Calculated properties

At the HSE06 on r2SCAN geometries level, S_C substitutional defect in the C core of a pure-edge Lomer dislocation in silicon carbide (SiC) (F-43m) (Burgers vector 1/2⟨110⟩, line along ⟨110⟩, glide plane (001), core structure: 5/7 ring, one defect per 12.3 Å of line) (remark: the same calculation in r2SCAN missed its lab check in Si; the crystal between the cell's cores is strongly sheared) shows a binding energy to the dislocation (positive = attractive) at a Fermi level 0.34 eV above the VBM of 1.06 eV and a binding energy to the dislocation (positive = attractive) at a Fermi level 2.18 eV above the VBM of 1.38 eV.
At the rev-vdW-DF2 level, an ordered monolayer of the amine C18H39N (R-NH2 → RNH2*, R = octadecyl) on bare wurtzite ZnO(10-10) (2.98 molecules per nm², 1 per cell) (remark: this kind of calculation missed its lab check; such changes were mostly too negative) shows a work function change upon coating (vacuum level shift, no band bending) of -2.04 eV.
At the r2SCAN+rVV10 level, the etch step (*O)3Si(OH) + HCl(g) → (*O)2SiCl(OH) + *OH (HCl breaking the Si-O back bond) on a-SiO$_{2}$ slab carrying 1.4 free OH per nm² of surface (at the Si that starts bonded to O at 1.62, O at 1.63, O at 1.65 and O at 1.66 Å, whose 1.66 Å bond breaks, 1.45 nm² cell) (remark: one patch of a glass that a learned potential made; one site of one small amorphous model; the surface is metastable, as it has a lower form) shows a zero-point vibrational energy (ZPVE) correction to the barrier height from the adsorbed state of 0.01 eV, a zero-point vibrational energy (ZPVE) contribution to the transition state energy relative to isolated reactants of 0.07 eV, a zero-point energy correction to the adsorption energy prior to reaction of 0.06 eV and a ZPE correction to ΔE$_{rxn}$ (product relative to separated reactants) of 0.15 eV.
At the r2SCAN+rVV10 level, the ligand transfer F* + B(CH3)3 → CH3* + BF(CH3)2, which hands CH3 to a top Al atom (originally bonded to 5 F) on α-AlF$_{3}$(11-20) (1.39 nm² cell) (remark: not checked against measurements) shows an energy of the deepest well located, relative to the separated reactants of -1.01 eV and an energy of the separated products relative to the most strongly bound state found of 1.24 eV.
At the DD-PBE0 on HSE06 geometries level, a Sc–vacancy defect pair ($\mathrm{Sc_{Mg}}$–$\mathrm{V_{Mg}}$) in B1 magnesium oxide (charge 0, spin 1/2, about Cs symmetry, nucleus: Mg with 6 O at 2.01 to 2.22 Å, 2.22 Å from the atom with the most spin) (remark: HSE06, which gave the structure, may spread the hole too far) shows a magnesium-25 quadrupole coupling constant eQV_zz/h of 6.81 MHz and a Voronoi spin population of the atom of 0.010 electrons.
At the B3LYP-D4/C-PCM with no outer waters level, [Ta(C$_{4}$H$_{3}$O$_{5}$)(OH)$_{3}$]⁻(aq) (distorted octahedral, singlet, ligand bound by 1 alcohol O and 2 carboxyl O; ligand, in any protonation state: L-malate) shows a max. harmonic vib. freq. of 3824 cm^-1.
According to RPBE//rev-vdW-DF2, SiH$_{2}$I$_{2}$* dissociation to SiH$_{2}$I* + I* on the (111) face of Si-terminated CoSi$_{2}$ carrying 1.3 ⁱPr-amd per nm² (1.49 nm² cell, iPr-amd: N,N'-diisopropylacetamidinate) (remark: the clean surface's cell may differ in width; it binds differently on the clean surface) has a ΔΔE_TS (covered − clean, each vs. gas phase) of 1.03 eV.
At the HISS level, a Ga vacancy near the Al$_{2}$SiO$_{5}$/GaN(0001) interface (0.8 Å into the GaN from interface 1, the Ga face, (0001), of GaN against Al2SiO5, at a site bonded to 3 N + 1 O) (remark: one site in one model; the same calculation in HSE06 missed its lab check) shows a spacing of the (q/q−1) and (q+1/q) charge transition levels, U_eff = ε(q/q−1) − ε(q+1/q), at q = -2 of 0.74 eV.
According to r2SCAN + harmonic transition-state theory, an additional Br atom in a-Ti$_{35}$Si$_{22}$N$_{43}$ (mean over cells, no tunneling) (remark: not checked against measurements; a site's energy may be too low, if the glass itself settled; a saddle's energy may be too low, if the glass itself settled; a most stable site has a host atom moved to another place, and a lower one may have been missed; leaves out a cell with no converged saddle; for H in metallic glasses such barriers are mostly above the measured ones; a learned potential made the glass; may be off by several orders of magnitude) has a log10 of the diffusion coefficient in m²/s at 25 °C of -89.9, a log10 of the diffusion coefficient in m²/s at 100 °C of -73.3 and a log10 of the diffusion coefficient in m²/s at 400 °C of -43.9.
According to r2SCAN+rVV10, the ligand transfer O* + CF4 → O-CF3* + F*, which hands F to a top Hf atom (originally bonded to 5 O) on bare a-HfO$_{2}$ slab (1.19 nm² cell) (remark: one patch of a glass that a learned potential made) has a QTAIM charge of the reacting O atom in the transition state of -1.29 e, a QTAIM charge of the reacting Hf atom in the transition state of 2.74 e, a QTAIM charge of the reacting C atom in the transition state of 2.55 e and a QTAIM charge of the reacting F atom in the transition state of -0.67 e.
According to r2SCAN+rVV10 on rev-vdW-DF2 geometries, an ordered monolayer of the thiol C6H6S (R-SH → RS* + ½ H2, R = phenyl) on clean (100) facet of ZrN (remark: this kind of calculation missed its lab check) has a packing density with the lowest energy per molecule among 3.18, 3.82 and 4.77 of 3.18 molecules/nm².
According to DD-PBE0 on HSE06 geometries, a F–Ti defect pair ($\mathrm{F_{O}}$–$\mathrm{Ti_{Zr}}$) in monoclinic zirconia (charge 0, spin 1/2, on the O site with 3 Zr at a mean 2.09 Å, about C1 symmetry) has a total spin-up minus spin-down population of the F atoms of 0.01 electrons, a total spin-up minus spin-down population of the O atoms of 0.07 electrons, a total spin-up minus spin-down population of the Ti atoms of 0.90 electrons and a total spin-up minus spin-down population of the Zr atoms of 0.02 electrons.
According to r2SCAN meta-GGA, a N–H defect pair ($\mathrm{N_{P}}$–$\mathrm{H_{i}}$) in zinc-blende gallium phosphide (F-43m) (charge 0, C3v symmetry, local vibrational mode: the 3rd highest of 4, 2-fold degenerate) has an ω$_{harm}$ of 483 cm^-1, a harmonic vibrational frequency (64-site supercell, single k-point) of 485 cm^-1, a harmonic vibrational frequency of the deuterated defect (H → D) of 470 cm^-1 and a localised-mode wavenumber in the harmonic approximation for ¹⁵N rather than ¹⁴N on the defect's N site of 469 cm^-1.
According to harmonic transition-state theory on RPBE//rev-vdW-DF2, the reaction Ru(C2H5)Cp(CO)2* → Ru(CH3CH)Cp(CO)2* + H* on Ru(10-15) precovered with 1.8 (Cp) per nm² (1.69 nm² cell) (remark: the barrier may be far too high, as the path may not begin at the reactant's lowest pose; may be too fast, as any rise to the separated fragments isn't counted) has a log₁₀ of the forward rate constant k$_{f}$ (s⁻¹) at 200 °C of 9.8, a log₁₀ of the forward rate constant k$_{f}$ (s⁻¹) at 300 °C of 10.2, a log₁₀ of the forward rate constant k$_{f}$ (s⁻¹) at 400 °C of 10.5 and a log10(s$_{r}$) at 300 °C, with s$_{r}$ the reactive sticking coefficient without blocking by the layer of -4.2.
According to HSE06 hybrid DFT, As on N's site next to Ca on Ga's site in wurtzite GaN (P63mc) (charge 0, spin 1/2, about C3v symmetry, nucleus: N with 4 Ga at 1.94 to 1.97 Å, 3.18 Å from the atom with the most spin, mean of 3 alike) has a ¹⁴N Fermi contact hyperfine constant of 8.20 MHz, a nitrogen-14 anisotropic hyperfine parameter (A∥ − a)/2 of 3.10 MHz, a ¹⁴N nuclear quadrupole coupling constant of 0.50 MHz, an asymmetry parameter of the electric-field-gradient (EFG) tensor of 0.09, a Voronoi spin population of the atom of 0.058 electrons and a s-orbital spin population in the atom's PAW sphere of 0.004 electrons.
At the r2SCAN meta-GGA level, a C substitutional on La in hexagonal lanthanum oxide (net spin 1 μB at charge +2 and 0 μB at charge +1) (remark: the same atoms are lower as another defect; from an extrapolated curve; such values missed their lab check) shows a ΔE$_{rel}$ at q = +2, initial geometry q = +1 of 1.00 eV and a Huang–Rhys factor in charge state +2, starting from the geometry of charge state +1 of 42.
At the r2SCAN+rVV10 with HSE06 band edges level, a Mo substitutional on Sb in stibnite (antimony trisulfide) (on the 4c site with 5 S neighbours at a mean 2.70 Å) (remark: a further charge may be stable) shows a q$_{max}$ (stable charge states) of 3 e.
According to r2SCAN meta-GGA, an interstitial Au atom in ZB gallium arsenide (in its lowest form at each charge) has a relaxation volume in charge state +1 with the Fermi level at the valence band maximum of 23.3 Å³, a ΔV$_{rel}$ (q = +1, E$_{F}$ = E$_{C}$) of 41.1 Å³, a biaxial strain coefficient of the formation energy ((001) plane, tensile strain positive) in charge state +1, Fermi energy at the valence-band maximum of -121 meV/%, a strain sensitivity of the defect formation energy under [110] uniaxial tensile stress, signed minimum over orientations (q = +1, Fermi level at VBM) of -67 meV/% and a max. dE_f/dε over orientations (uniaxial stress ∥ [110], tensile ε > 0, q = +1, E$_{F}$ = E$_{VBM}$) of -52 meV/%.
According to r2SCAN with half a core hole, an O atom (neighbours Ga at 1.81 Å (which has 4 O), Ga at 1.88 Å (5 O), In at 2.10 Å (6 O); 3.44 Å from the defect) at an O vacancy (charge 0; the missing O was bonded to 3 In and 1 Ga; nearest metals In at 1.9 Å, In at 2.1 Å, In at 2.4 Å, Ga at 2.4 Å and Ga at 3.7 Å) in non-crystalline In–Ga–Zn oxide with [In]:[Ga]:[Zn] = 3:2:1 (1 eV broadening, energy scale calibrated to ZnO's measured peak) (remark: not checked against measurements; a learned potential made the glass; it may ionize in a larger cell) has an O K-edge XANES peak height (absolute cross section, peak 1 of 4) of 0.80 Mb, an oxygen K-edge photoabsorption cross section at peak 2 of 4 of 0.85 Mb, a photoabsorption cross-section σ at the 3rd of 4 O K-edge peaks of 1.22 Mb and an absolute height of the 4th of 4 oxygen K-edge XAS peaks of 0.43 Mb.
At the r2SCAN+rVV10 level, W(CO)6 adsorbed on hydroxylated β-Ga2O3(010), with 5.8 terminal OH and 5.8 bridging OH per nm² (coverage 0.73 per nm², intact) shows a net QTAIM charge of the adsorbate of -0.01 e and an adsorption-induced vacuum level shift of 0.02 eV.
At the PBEsol ΔSCF on HSE06 geometries level, a Ga atom (bonded to 3 O at 1.78 to 1.81 Å and 1 F at 1.90 Å; bonded to the added F; 0.9 Å into the amorphous In3GaZn2O8 from the interface) at an O vacancy with added F (charge +1; 1.2 Å into the amorphous In3GaZn2O8 from the interface) in a stack of a-Al$_{2}$O$_{3}$ on a-In$_{3}$GaZn$_{2}$O$_{8}$ (remark: atoms' shifts narrowly missed their lab check; one small model of the interface) shows a core-level shift (CLS) of Ga 2p from its mean binding energy inside the pristine (defect-free) amorphous In$_{3}$GaZn$_{2}$O$_{8}$ of 0.35 eV, an initial-state part of ΔE$_{B}$(Ga 2p) w.r.t. the mean E$_{B}$ of interior sites in amorphous In$_{3}$GaZn$_{2}$O$_{8}$ with the defect absent of 0.06 eV and a screening contribution to the Ga 2p binding-energy shift with respect to the average inside the a-In$_{3}$GaZn$_{2}$O$_{8}$ without the defect of 0.29 eV.
According to DFT (PBEsol), the band of the N-H stretch of weakly hydrogen-bonded NH bonded to two Si (2 modes per cell) at the reacting site before the step N-H* + SiHCl3 → N-SiHCl2* + HCl on (0001)-oriented β-Si$_{3}$N$_{4}$ with 6.0 NH$_{2}$ and 6.0 NH surface species per nm² (1.5 nm² cell) (remark: not checked against measurements; rough, from few k-points) has an absolute IR intensity A per cell (E ∥ surface, both directions summed) of 850 km/mol.
At the r2SCAN meta-GGA level, Bi on Sn's site in rutile SnO2 (P42/mnm) (net spin 0 μB at charge +1 and 1 μB at charge 0) (remark: from an extrapolated curve; such barriers missed their lab check, and real ones can be far lower) shows a classical activation energy for electron capture at charge +1, from the CC diagram of 0.07 eV, an activation barrier for capture of an electron at charge +1, Marcus model of 0.08 eV and a hole capture barrier from Marcus theory (initial charge state 0) of 0.16 eV.
According to transition-state theory with Eckart tunneling on r2SCAN-D4//ωB97X-D3(BJ), the protolytic elimination of H₂ from SiH₂I₂ + (CH₃)₂NNH₂ to form SiHI₂NHN(CH₃)₂ in the gas phase (remark: the same calculation in ωB97M-V missed its lab check on rates) has a common logarithm of the high-pressure limiting rate coefficient in cm³ molecule⁻¹ s⁻¹ at 100 °C of -32.0, a common logarithm of the high-pressure limiting rate coefficient in cm³ molecule⁻¹ s⁻¹ at 200 °C of -28.8, a common logarithm of the high-pressure limiting rate coefficient in cm³ molecule⁻¹ s⁻¹ at 300 °C of -26.5 and a common logarithm of the high-pressure limiting rate coefficient in cm³ molecule⁻¹ s⁻¹ at 400 °C of -24.9.